[HSE] ZrNiAgSi2 (I-4m2): E_f = -0.47 eV per atom